| Formula | Space group | Theory | Formation energy [eV/atom] |
|---|---|---|---|
| Cu₃GeN | Pm-3m, #221 | DFT (LDA) | 0.3 |